Simulation summary

1. NiAs-type AlP [P6_3/mmc, no. 194]: r2SCAN meta-GGA incompressibility 114 GPa [lab value: AlP (F-43m): bulk modulus = 95 GPa]
2. PtSe2 (platinum selenide) [R-3m, no. 166]: r2SCAN+D4 formation energy from the elements -0.4 eV/atom
3. WMoTe2Se2 [P-6m2, no. 187]: HSE06+D3 theoretical lowest direct bandgap 1.35 eV, theoretical Eg^SOC 0.99 eV, ρ 9.20 g/cm³, formation energy with respect to competing phases 29 meV atom⁻¹
4. LiBeTaO4 (lithium beryllium tantalum oxide) [Pnma, no. 62], temperature: 300: Boltzmann equation in r2SCAN Tr(κL)/3 at 300 K from DFT (r2SCAN) and the Boltzmann transport equation 6.49 W/mK, lattice thermal conductivity along the least conductive direction at 300 K (r2SCAN) 4.00 W/mK, lattice thermal conductivity anisotropy ratio κ_max/κ_min at 300 K (BTE, r2SCAN) 2.18, r2SCAN BTE mode-averaged phonon linewidth normalized by frequency at 300 K 2.54 %, relative coherence contribution to the lattice thermal conductivity at 300 K (BTE, r2SCAN) 7.99 %
5. Cs2Mo4O13 (cesium molybdenum oxide) [R3, no. 146], temperature: 300: r2SCAN+U maximum directional κL at 300 K from the r2SCAN+U phonon Boltzmann transport equation 1.78 W/mK, orientation-averaged κph at 300 K with all elements monoisotopic (Boltzmann transport, r2SCAN with a Hubbard U correction) 1.37 W/mK, Γ_4ph/Γ_total of heat-carrying phonons at 300 K (r2SCAN+U, BTE) 12.0 %, MFP above which phonons contribute half of κL at 300 K from the Boltzmann transport equation with r²SCAN+U 12.1 nm, r2SCAN+U phonon thermal conductivity in the a direction at 300 K from Boltzmann transport theory 1.78 W/mK, b-axis κL at 300 K from the phonon BTE with r2SCAN+U 1.78 W/mK
6. kesterite-type Cu2ZnGeS4: r2SCAN meta-GGA shear modulus of elasticity 38 GPa, modulus of elasticity 98 GPa
7. HfTaC2 (hafnium tantalum carbide) [P4/mmm, no. 123], (110)-oriented surface: r2SCAN meta-GGA surface energy 1.6 J m-2
8. TiTa2W3RuOs2Sn [P4/nmm, no. 129]: r2SCANh formation energy from the elements -0.4 eV/atom
9. CsRbHfO3 (cesium rubidium hafnium oxide) [C2/c, no. 15], temperature: 300: Boltzmann equation in PET-MAD, on a structure that the potential relaxed and DFT didn't proportion of lattice thermal conductivity due to interband phonon tunnelling at 300 K (Boltzmann transport, machine-learned interatomic potential) 25.00 %, relative weight of the four-phonon channel in the scattering of phonons that carry heat, from MLIP-based Boltzmann transport at 300 K 13.0 %, MFP below which phonons contribute 50% of κ_lat at 300 K (ML potential, BTE) 3.0 nm, κ_lat (a axis, 300 K, MLIP-BTE) 0.77 W/mK, lattice thermal conductivity along the b axis at 300 K from the Boltzmann transport equation with a machine-learning potential 0.87 W/mK, c-axis κ_lat at 300 K from Boltzmann transport with a machine-learned force field 1.84 W/mK
10. HfTaCN [P-3m1], (01-11) surface: r2SCAN meta-GGA surface energy 2.5 J m-2
11. Lu2Sc2SiBiTe2 [Cmmm, no. 65]: r2SCAN meta-GGA atomic volume 26 A^3/atom
12. monoclinic GaAlO3: HSE06 hybrid DFT atomic volume 10 A^3/atom
13. TiSiSe3 [C2/m, no. 12]: r2SCAN+rVV10 net spin moment 0.0 μ_B/atom
14. Na2MgMnF6 [P21/c], (100) surface: r2SCAN+U surface energy 0.7 J m-2
15. Ba5Co2N4 [P4/ncc], temperature: 300: Boltzmann equation in PET-OMat, on a structure that the potential relaxed and DFT didn't (remark: without scattering by spins) lattice thermal conductivity along the b axis at 300 K from the Boltzmann transport equation with a machine-learning potential 0.84 W/mK, c-axis κ_lat at 300 K from Boltzmann transport with a machine-learned force field 0.94 W/mK
16. ZrN (zirconium nitride) [P6_3/mmc, no. 194]: r2SCAN meta-GGA bulk resistivity at room temperature 29 uOhm cm [lab value: ZrN (fcc, Fm-3m): resistivity = 21 μΩ cm]
17. Ra2FeWO6 [I4/mmm]: r2SCAN+U atomic volume 14 A^3/atom
18. Sr2HgGe (strontium mercury germanide) [Fm-3m, no. 225], temperature: 300: HSE06 hybrid DFT HSE06 lattice thermal conductivity κ_lat in the c direction at 300 K from the phonon Boltzmann equation 0.88 W/mK
19. MoAs2Te2 [P3m1, no. 156]: r2SCAN+rVV10 ρ 6.44 g/cm³, formation energy with respect to competing phases 9 meV atom⁻¹, cohesive energy 3.60 eV/atom
20. IrPSe [P213]: HSE06 hybrid DFT atomic volume 16 A^3/atom
21. MgGe2B12 [C2/m, no. 12]: TASK theoretical min. direct gap minus Eg (TASK mGGA) 0.18 eV
22. HfZnAl2 [P4/mmm], spin-orbit: if heavy: the Boltzmann equation for a metal (on r2SCAN's electron-phonon coupling, with PBEsol's spin-orbit correction) resistivity due to phonon scattering at 300 K, calculated with the r2SCAN functional and any correction for spin-orbit interaction 6.54 uOhm cm, r2SCAN electron-phonon resistivity at 300 K in the lowest-resistivity direction, including any SOC correction 5.80 uOhm cm, resistivity along the most resistive direction divided by that along the least resistive (r²SCAN, any spin-orbit correction included) 1.21, electron mean free path λ at 300 K (r2SCAN, with any SOC correction) 22.8 nm, r2SCAN Drude scattering time τ of electrons at 300 K, including any SOC correction 21.9 fs, ρ(300 K) for 8 nm × 8 nm wire (r2SCAN, SOC-corrected where applicable) 24.0 uOhm cm
23. Sc2Pt2SnTe [I-42d], (101) surface: r2SCAN meta-GGA ionization energy 3.8 eV
24. MoO2 [Fm-3m]: r2SCAN+U net spin moment 0.7 μ_B/atom
25. SbO2 [R32]: r2SCAN+rVV10 ρ 6.13 g/cm³, formation energy with respect to competing phases 213 meV atom⁻¹, cohesive energy 4.19 eV/atom, DOS at EF 0.11 per eV per atom [lab value: SbO2 (cervantite, Pna21): density = 6.64 g/cm³ (synthetic); SbO2 (phase not stated): cohesive energy = 4.1853 eV per atom (0 K)]
26. Li3Ba2AgTe4 [Pmc21]: r2SCAN meta-GGA theoretical band gap 2.0 eV
27. ordered Hf0.5Zr0.5Al3 [I4/mmm, no. 139]: r2SCAN meta-GGA ρ 5.23 g/cm³, formation energy with respect to competing phases 7 meV atom⁻¹, cohesive energy 4.68 eV/atom, DOS at EF 0.23 per eV per atom
28. CaIn2O4 (calcium indium oxide) [Fd-3m, no. 227], gap: HSE06, wavelength: 589, thickness: 500: r2SCAN with independent particles and HSE06's gap, where absorption reaches 1 per μm (remark: 0.79 eV above the gap) absorption onset (α = 1 μm⁻¹) 4.40 eV
29. GaWN3 (gallium tungsten nitride) [Cc, no. 9], (010)-oriented surface: r2SCAN meta-GGA ionization energy 5.0 eV
30. Cd2Te3I2Br2 [P-3m1, no. 164]: r2SCAN+rVV10 atomic volume 33 A^3/atom
31. Ti4NbC3N2 [Immm, no. 71]: r2SCAN meta-GGA ρ 5.72 g/cm³, formation energy with respect to competing phases 8 meV atom⁻¹, cohesive energy 7.08 eV/atom, DOS at EF 0.35 per eV per atom
32. K2Ag2US4 [C2/m]: r2SCAN meta-GGA atomic volume 24 A^3/atom